At the PBEsol on HSE06 geometries level, O<sub>i</sub>-Ga<sub>Si</sub> in 4H-SiC (4H polytype, charge 0, spin 1/2, on the quasi-cubic site of Si, about Cs symmetry, nucleus: Si with 4 C at 1.86 to 1.89 Å, 4.46 Å from the atom with the most spin, mean of 2 alike) (remark: the isotropic part lacks core polarization) shows an isotropic ²⁹Si hyperfine parameter A<sub>iso</sub> of -14.4 MHz and an anisotropic part b of the silicon-29 hyperfine interaction (where A∥ = a + 2b) of -1.62 MHz.